Crystal & Symmetry & System & Functional & Remark & Result \\
\hline
monoclinic Pt3Si(110) slab & - & film thickness 4.5 Å & DFT (PBEsol) & - & surface energy 1.64 J/m2 \\
vacancy-ordered double perovskite Rb2ZrCl6 & Fm-3m & (111) surface, 11.7 Å film & DFT-LDA & doubtful: it includes the strain energy of another functional's geometry & surface energy 0.15 J/m2 \\
B2 PdAl & Pm-3m & Bi substituting for Pd, 1 in 16 & rev-vdW-DF2 & - & electronic DOS in a window of about ±0.4 eV centered on the Fermi energy 0.296 states/eV per atom \\
Sr3Cr2O8 & C2 & - & DFT (PBEsol) & - & electronic DOS in a window of about ±0.4 eV centered on the Fermi energy 0.382 states/eV per atom; spin polarization P close to the Fermi level 97.91 %; maximum atom-resolved spin moment 0.766 μB \\
Sc5CO5 & C2/m & neutral O vacancy (site 1 of 3), 33-atom cell, from the pure elements & hybrid DFT (HSE06) & doubtful: it includes the strain energy of another functional's geometry & formation energy 6.96 eV \\
Hf2ZrC2N(11-20) slab & P3m1 & film thickness 9.8 Å & r2SCAN+SOC & doubtful: it includes the strain energy of another functional's geometry & surface energy 3.54 J/m2 \\
Sr2Au3Ag & Cm & (010) surface, 7.1 Å film & DFT (PBEsol) & - & electronic DOS in a window of about ±0.2 eV centered on the Fermi energy 0.380 states/eV per atom \\
Ag2CrBr6 & R-3 & sheet, 2 layers & optB88-vdW & - & computed energy band gap 0.00 eV \\